According to HSE06, KBi₂NbO₆ (No. 147) has a cell volume per atom of 20.7 Å³ per atom.